First-principles data

Experiment gives unstrained GaN (P63mc) a band gap of 3.4 eV (bulk). Within GW (G₀W₀@PBE), wurtzite GaN (space group P6₃mc) (ε_[0001] = +2%, uniaxial) is found to have a calculated smallest direct gap of 2.905 eV.